Simulation summary

formula	symmetry	method	remark	calculated bandgap energy [eV]
tetragonal SrNdCrO4	I4mm, tetragonal	hybrid DFT (HSE06)	4f levels left out	3.80
orthorhombic Ca3PdSb2	Pnma, orthorhombic	hybrid DFT (HSE06)	-	0.61
triclinic Cs4Sc4TaP7S28	P1, triclinic	HSEsol	-	2.96
Bi8Se9	R-3m	r2SCAN+rVV10	-	0.00
triclinic NaTbP2S6	P-1, triclinic	hybrid DFT (HSE06)	4f levels left out	3.57
I-Cu2MoS4	I-42m	hybrid DFT (HSE06)	-	1.91
LaLu7Bi8O32	I4	B3LYP	-	2.39
cubic CoGa4	Im-3m, cubic	DFT (r2SCAN)	-	0.00
orthorhombic Ca2In2O5	Pnma, orthorhombic	DD-r2SCANH with spin-orbit coupling	-	3.74
rhombohedral Zn3BeS4	R3m, rhombohedral	DD-r2SCANH with spin-orbit coupling	-	4.42
monoclinic AsSe2	C2, monoclinic	hybrid DFT (HSE06)	-	1.75
monoclinic RbHgBr3	C2/c, monoclinic	r2SCAN+rVV10	-	1.67